Computed values

ordered AlSb0.5As0.5 in P-4m2, Mn interstitial (Mn_i), alloy with an ordered atomic arrangement
functional: r2SCAN+rVV10
manganese Bader net charge at a total defect charge of +2: 0.86 e
manganese Bader net charge at a total defect charge of +1: 0.51 e

ordered Ga0.5Al0.5Sb in P-4m2, substitutional Mn impurity at the Ga site (Mn_Ga), alloy with an ordered atomic arrangement
functional: r2SCAN+rVV10
manganese Bader net charge at a total defect charge of 0: 0.75 e
manganese Bader net charge at a total defect charge of -1: 0.77 e